Calculated properties

hexagonal Hf₃Fe₂In₃ in #189 | r2SCAN meta-GGA | mean imaginary part of the interband dielectric function from 800 to 2500 nm 37
tetragonal Pt₉Zn₂Sn in #123 | r2SCAN meta-GGA | mean imaginary part of the interband dielectric function from 800 to 2500 nm 32
orthorhombic BaPd₅P₂ in #71 | r2SCAN meta-GGA | mean imaginary part of the interband dielectric function from 800 to 2500 nm 22
trigonal Y₂H₂S in #164 | r2SCAN meta-GGA | mean imaginary part of the interband dielectric function from 800 to 2500 nm 12
tetragonal Sr₂Au₄SnSb₃ in #115 | r2SCAN+rVV10 | mean imaginary part of the interband dielectric function from 800 to 2500 nm 24
Mg2TcGa3 in R-3m | r2SCAN meta-GGA | mean imaginary part of the interband dielectric function from 800 to 2500 nm 20
SrAuZn2Al in I4mm | r2SCAN meta-GGA | mean imaginary part of the interband dielectric function from 800 to 2500 nm 36
Zr3Te in P21/m | r2SCAN meta-GGA | mean imaginary part of the interband dielectric function from 800 to 2500 nm 37
orthorhombic Ca₄TlPbN₂ in #38 | r2SCAN meta-GGA | mean imaginary part of the interband dielectric function from 800 to 2500 nm 7.5
tetragonal Ta₄NiGa in #124 | r2SCAN meta-GGA | mean imaginary part of the interband dielectric function from 800 to 2500 nm 40
tetragonal La₂Cu₃GaAl₄ in #115 | r2SCAN meta-GGA | mean imaginary part of the interband dielectric function from 800 to 2500 nm 27
orthorhombic SrPd₂As in #62 | r2SCAN meta-GGA | mean imaginary part of the interband dielectric function from 800 to 2500 nm 17